Simulation summary

## adsorbate-free rutile TiO2(110), reaction N2H4 → NHNH2* + H* (dissociative adsorption), lateral cell area of 1.15 nm²
r2SCAN+rVV10 results
remark: sensitive to the slab's thickness
Bader charge of the reacting Ti atom at the transition state: 2.34 e
Bader charge of the reacting O atom at the transition state: -1.20 e
Bader charge of the reacting N atom at the transition state: -0.83 e
Bader charge of the reacting H atom at the transition state: 0.58 e